## LuScTa₂O₈ (P2, no. 3), -1.6% biaxial strain in the (001) plane
GGA-PBE results
theoretical bandgap: 4.1 eV